Formula & System & Method & Remark & ΔZPE of the transition state relative to the separated reactants [eV] \\
\hline
(2×1)-reconstructed Si(100) carrying one Cl on every dimer atom & etch step (*Ge)2(*GeCl)SiCl + Cl(g) → (*Ge)(*GeCl)SiCl2 + *Ge• (Cl• breaking the Si-Ge back bond, from the Si side; Ge in place of three of the site's Si neighbours), periodic surface cell, 1.18 nm² in area & r2SCAN+rVV10 & its electronic state is in doubt; the saddle covers only part of the step; the saddle may be that of another motion; without the halogen atom's spin-orbit coupling & 0.01 \\